crystal	system	theory	remark	lower limit of log10 r_uptake(Cu(111)) − log10 r_uptake(Al2O3) at 150 °C	upper limit of log10 of the uptake rate on Cu(111) over that on Al2O3 at 150 °C
bare Cu(111) versus amorphous Al2O3 with 7.2 OH per nm²	initial uptake of trimethylaluminium after the inhibitor bis(dimethylamino)dimethylsilane (100 Pa; a layer with a one-molecule gap in each cell wherever it stays), precursor at 10 Pa	transition-state theory on optB88-vdW//r2SCAN+rVV10 (no better than guessing on published processes)	r2SCAN+rVV10 missed its lab check on sticking probabilities; first steps on ideal surfaces, not a film's selectivity; one patch of a glass that a learned potential made; the limits are for a further step that takes 1 s or no time; the slab has a lower form; this approach missed its lab check on selectivity	-8.7	0.0